Calculated properties

| Crystal | Symmetry | System | Method | Remark | Result |
|---|---|---|---|---|---|
| cubic Y2O3 | - | Si-on-Y substitution (SiY), at the Y site with 6 O neighbors (average distance 2.28 Å), spin moment 0 μB in the -1 charge state and 1 μB in the -2 charge state, with the -2 charge state in a metastable structure | HISS | it has rearranged away from the named sites; from an extrapolated curve; such values missed their lab check | reorganisation energy λ for q = -2, starting at the q = -1 equilibrium geometry 1.25 eV; Huang–Rhys factor on the q = -2 potential energy surface, starting from the q = -1 structure 33 |
| ZB GaAs | - | vacancy–H complex (V_As–H_i), spin magnetic moments of 1 and 0 μB in charge states -1 and -2, respectively | HISS | one charge is never the lowest (negative U); the same atoms are lower as another defect; such values missed their lab check | reorganisation energy λ for q = -2, starting at the q = -1 equilibrium geometry 0.84 eV |
| theta-Al2O3 | C2/m | N-on-O substitution (NO), 3-coordinate O site, mean O–Al bond length 1.83 Å, spin-only moments 0 μB (charge +3) and 1 μB (charge +2) | r2SCAN | it has rearranged away from the named sites; the same atoms are lower as another defect; one charge would lose its carrier to a band; from an extrapolated curve; such values missed their lab check | reorganisation energy λ for q = +3, starting at the q = +2 equilibrium geometry 1.58 eV |
| beta-Ga2O3 | C2/m | S–vacancy complex (SO–VGa), 4 O around the Ga site (mean 1.84 Å) and 3 Ga around the O site (mean 1.87 Å), M = 0 μ_B for charge +3, 1 μ_B for charge +2 | HSE06 | it has rearranged away from the named sites; the same atoms are lower as another defect; one charge is never the lowest (negative U); such values missed their lab check | reorganisation energy λ for q = +3, starting at the q = +2 equilibrium geometry 1.63 eV |
| monoclinic HfO2 | - | In–Nb complex (InHf–NbHf), N↑ − N↓ equivalent to 1 μB at q = -1 and 2 μB at q = -2, higher-lying local minimum at q = -1 | r2SCAN | the pair isn't bound at some charges; such values missed their lab check | reorganisation energy λ for q = -1, starting at the q = -2 equilibrium geometry 0.82 eV; Huang–Rhys factor on the q = -1 potential energy surface, starting from the q = -2 structure 14; ħω_eff, charge state q = -1, along the -1/-2 configuration coordinate 49 meV; reorganisation energy λ for q = -2, starting at the q = -1 equilibrium geometry 0.75 eV; Huang–Rhys factor on the q = -2 potential energy surface, starting from the q = -1 structure 14; ħω_eff, charge state q = -2, along the -1/-2 configuration coordinate 46 meV |
| zinc blende BN | - | vanadium-on-B substitution, spin magnetic moments of 1 and 2 μB in charge states +1 and 0, respectively | DD-r2SCAN | such values missed their lab check | reorganisation energy λ for q = +1, starting at the q = 0 equilibrium geometry 0.54 eV; Huang–Rhys factor on the q = +1 potential energy surface, starting from the q = 0 structure 4.6; ħω_eff, charge state q = +1, along the +1/0 configuration coordinate 107 meV; reorganisation energy λ for q = 0, starting at the q = +1 equilibrium geometry 0.57 eV; Huang–Rhys factor on the q = 0 potential energy surface, starting from the q = +1 structure 4.7; ħω_eff, charge state q = 0, along the +1/0 configuration coordinate 111 meV |
| 4H-SiC | - | pair made of a vanadium-on-Si substitution and interstitial H, hexagonal Si site, spin moment 2 μB in charge state 0 and 1 μB in charge state -1, metastable in charge state 0 | r2SCAN | a lower electronic state was found; from an extrapolated curve; such values missed their lab check | reorganisation energy λ for q = -1, starting at the q = 0 equilibrium geometry 1.53 eV |
| tetragonal SrTiO3 | I4/mcm | Tc on Ti's site, net spin 3 μB at charge 0 and 2 μB at charge -1 | HSE06 | depends on the cell's size; may include a distortion of the host itself; such values missed their lab check | reorganisation energy λ for q = 0, starting at the q = -1 equilibrium geometry 0.69 eV; Huang–Rhys factor on the q = 0 potential energy surface, starting from the q = -1 structure 16; ħω_eff, charge state q = 0, along the 0/-1 configuration coordinate 31 meV; ħω_eff, charge state q = -1, along the 0/-1 configuration coordinate 29 meV; full width at half maximum of the emission band at 0 K for hole capture at charge -1 0.47 eV |
| ordered Hf0.5Zr0.5O2 | Pc | Cr-on-Hf substitution (CrHf), spin magnetic moments of 3 and 4 μB in charge states -1 and -2, respectively | DD-r2SCAN | such values missed their lab check | reorganisation energy λ for q = -1, starting at the q = -2 equilibrium geometry 1.48 eV; Huang–Rhys factor on the q = -1 potential energy surface, starting from the q = -2 structure 30; ħω_eff, charge state q = -1, along the -1/-2 configuration coordinate 45 meV; reorganisation energy λ for q = -2, starting at the q = -1 equilibrium geometry 1.45 eV; Huang–Rhys factor on the q = -2 potential energy surface, starting from the q = -1 structure 36; ħω_eff, charge state q = -2, along the -1/-2 configuration coordinate 36 meV |
| InGaZnO4 | P2/m | Sn–O complex (Sn_In–O_i), cation-ordered model, 6-fold O-coordinated In site, mean neighbour distance 2.19 Å, spin moment 1 μB at charge 0 and 0 μB at charge -1 | DD-r2SCAN | one charge is never the lowest (negative U); it has rearranged away from the named sites; the pair isn't bound at some charges; such values missed their lab check | reorganisation energy λ for q = 0, starting at the q = -1 equilibrium geometry 1.06 eV; reorganisation energy λ for q = -1, starting at the q = 0 equilibrium geometry 2.11 eV |
| diamond-cubic Ge | Fd-3m | Al on Ge's site next to Ga on Ge's site, net spin 1 μB at charge -1 and 0 μB at charge -2 | HSE06 | the pair isn't bound at some charges; from an extrapolated curve; such values missed their lab check | reorganisation energy λ for q = -1, starting at the q = -2 equilibrium geometry 0.12 eV; Huang–Rhys factor on the q = -1 potential energy surface, starting from the q = -2 structure 7.9 |
| monoclinic ZrO2 | P21/c | Pb on Zr's site, net spin 0 μB at charge 0 and 1 μB at charge -1 | r2SCAN | one charge is never the lowest (negative U); such values missed their lab check | reorganisation energy λ for q = 0, starting at the q = -1 equilibrium geometry 1.01 eV; Huang–Rhys factor on the q = 0 potential energy surface, starting from the q = -1 structure 18; ħω_eff, charge state q = 0, along the 0/-1 configuration coordinate 51 meV; reorganisation energy λ for q = -1, starting at the q = 0 equilibrium geometry 1.01 eV; Huang–Rhys factor on the q = -1 potential energy surface, starting from the q = 0 structure 19; ħω_eff, charge state q = -1, along the 0/-1 configuration coordinate 47 meV |
| anatase (TiO2) | - | Y-on-Ti substitution (YTi), spin magnetic moments of 1 and 0 μB in charge states 0 and -1, respectively | HISS | the same atoms are lower as another defect; such values missed their lab check | reorganisation energy λ for q = 0, starting at the q = -1 equilibrium geometry 1.67 eV; Huang–Rhys factor on the q = 0 potential energy surface, starting from the q = -1 structure 41; ħω_eff, charge state q = 0, along the 0/-1 configuration coordinate 37 meV; reorganisation energy λ for q = -1, starting at the q = 0 equilibrium geometry 1.72 eV; Huang–Rhys factor on the q = -1 potential energy surface, starting from the q = 0 structure 40; ħω_eff, charge state q = -1, along the 0/-1 configuration coordinate 39 meV |
| low quartz (SiO2) | - | Ge–Zr complex (GeSi–ZrSi), spin magnetic moments of 0 and 1 μB in charge states 0 and -1, respectively | r2SCAN | the same atoms are lower as another defect; the pair isn't bound at some charges; from an extrapolated curve; such values missed their lab check | reorganisation energy λ for q = -1, starting at the q = 0 equilibrium geometry 2.75 eV |
| hexagonal La2O3 | P-3m1 | N on O's site, net spin 0 μB at charge +5 and 1 μB at charge +4 | DD-r2SCAN | an unsure charge correction; such values missed their lab check | reorganisation energy λ for q = +5, starting at the q = +4 equilibrium geometry 1.46 eV; Huang–Rhys factor on the q = +5 potential energy surface, starting from the q = +4 structure 45; ħω_eff, charge state q = +5, along the +5/+4 configuration coordinate 29 meV; reorganisation energy λ for q = +4, starting at the q = +5 equilibrium geometry 1.55 eV; Huang–Rhys factor on the q = +4 potential energy surface, starting from the q = +5 structure 49; ħω_eff, charge state q = +4, along the +5/+4 configuration coordinate 28 meV |
| diamond cubic Si | Fd-3m | Bi on Si's site next to interstitial Cl, net spin 0 μB at charge +2 and 1 μB at charge +1 | HSE06 | one charge is never the lowest (negative U); the pair isn't bound at some charges; such values missed their lab check | reorganisation energy λ for q = +2, starting at the q = +1 equilibrium geometry 0.27 eV; Huang–Rhys factor on the q = +2 potential energy surface, starting from the q = +1 structure 13; ħω_eff, charge state q = +2, along the +2/+1 configuration coordinate 22 meV; ħω_eff, charge state q = +1, along the +2/+1 configuration coordinate 14 meV; full width at half maximum of the emission band at 0 K for hole capture at charge +1 0.18 eV |
| C | Fd-3m | Se at a substitutional site (SeC), N↑ − N↓ equivalent to 0 μB at q = 0 and 1 μB at q = -1, higher-lying local minimum at q = 0 | DD-r2SCAN | such values missed their lab check | reorganisation energy λ for q = 0, starting at the q = -1 equilibrium geometry 0.28 eV; Huang–Rhys factor on the q = 0 potential energy surface, starting from the q = -1 structure 4.1; ħω_eff, charge state q = 0, along the 0/-1 configuration coordinate 68 meV; reorganisation energy λ for q = -1, starting at the q = 0 equilibrium geometry 0.20 eV; Huang–Rhys factor on the q = -1 potential energy surface, starting from the q = 0 structure 3.6; ħω_eff, charge state q = -1, along the 0/-1 configuration coordinate 57 meV |
| wurtzite AlN | - | Ge–vacancy complex (GeAl–VN), spin magnetic moments of 0 and 1 μB in charge states -2 and -3, respectively | r2SCAN | such values missed their lab check | reorganisation energy λ for q = -2, starting at the q = -3 equilibrium geometry 0.76 eV; Huang–Rhys factor on the q = -2 potential energy surface, starting from the q = -3 structure 19; ħω_eff, charge state q = -2, along the -2/-3 configuration coordinate 33 meV; reorganisation energy λ for q = -3, starting at the q = -2 equilibrium geometry 0.85 eV; Huang–Rhys factor on the q = -3 potential energy surface, starting from the q = -2 structure 20; ħω_eff, charge state q = -3, along the -2/-3 configuration coordinate 37 meV |
| β-Si3N4 | - | O–O complex (O_i–O_i), N↑ − N↓ equivalent to 0 μB at q = -2 and 1 μB at q = -3, higher-lying local minimum at q = -2 | HSE06 | a lower electronic state was found; one charge is never the lowest (negative U); the pair isn't bound at some charges; from an extrapolated curve; such values missed their lab check | reorganisation energy λ for q = -3, starting at the q = -2 equilibrium geometry 3.99 eV; Huang–Rhys factor on the q = -3 potential energy surface, starting from the q = -2 structure 96 |
| zinc-blende AlAs | F-43m | vacancy of As, net spin 1 μB at charge +2 and 0 μB at charge +1 | r2SCAN | one charge is never the lowest (negative U); from an extrapolated curve; such values missed their lab check | reorganisation energy λ for q = +2, starting at the q = +1 equilibrium geometry 0.62 eV; Huang–Rhys factor on the q = +2 potential energy surface, starting from the q = +1 structure 36 |
| wurtzite GaN | P63mc | Sc on Ga's site next to interstitial N, net spin 1 μB at charge +2 and 2 μB at charge +1 | HSE06 | such values missed their lab check | reorganisation energy λ for q = +2, starting at the q = +1 equilibrium geometry 1.05 eV; Huang–Rhys factor on the q = +2 potential energy surface, starting from the q = +1 structure 24; ħω_eff, charge state q = +2, along the +2/+1 configuration coordinate 41 meV; reorganisation energy λ for q = +1, starting at the q = +2 equilibrium geometry 1.60 eV; Huang–Rhys factor on the q = +1 potential energy surface, starting from the q = +2 structure 26; ħω_eff, charge state q = +1, along the +2/+1 configuration coordinate 60 meV |
| bixbyite In2O3 | - | Hf–vacancy complex (HfIn–VO), 6-coordinate In site, mean In–O bond length 2.19 Å, spin-only moments 1 μB (charge +2) and 0 μB (charge +1) | DD-r2SCAN | the pair isn't bound at some charges; from an extrapolated curve; such values missed their lab check | reorganisation energy λ for q = +1, starting at the q = +2 equilibrium geometry 0.56 eV; Huang–Rhys factor on the q = +1 potential energy surface, starting from the q = +2 structure 22 |
| hafnon (HfSiO4) | - | N-on-O substitution (NO), N↑ − N↓ equivalent to 1 μB at q = +2 and 0 μB at q = +1, higher-lying local minimum at q = +1 | DD-r2SCAN | one charge is never the lowest (negative U); the same atoms are lower as another defect; such values missed their lab check | reorganisation energy λ for q = +2, starting at the q = +1 equilibrium geometry 1.34 eV; Huang–Rhys factor on the q = +2 potential energy surface, starting from the q = +1 structure 28; ħω_eff, charge state q = +2, along the +2/+1 configuration coordinate 41 meV; reorganisation energy λ for q = +1, starting at the q = +2 equilibrium geometry 1.40 eV; Huang–Rhys factor on the q = +1 potential energy surface, starting from the q = +2 structure 29; ħω_eff, charge state q = +1, along the +2/+1 configuration coordinate 42 meV |
| rutile SnO2 | - | Ni-on-Sn substitution (NiSn), spin magnetic moments of 3 and 2 μB in charge states -1 and -2, respectively | HISS | the spin is unsure; such values missed their lab check | reorganisation energy λ for q = -1, starting at the q = -2 equilibrium geometry 0.82 eV; Huang–Rhys factor on the q = -1 potential energy surface, starting from the q = -2 structure 12; ħω_eff, charge state q = -1, along the -1/-2 configuration coordinate 62 meV; reorganisation energy λ for q = -2, starting at the q = -1 equilibrium geometry 0.82 eV; Huang–Rhys factor on the q = -2 potential energy surface, starting from the q = -1 structure 13; ħω_eff, charge state q = -2, along the -1/-2 configuration coordinate 60 meV |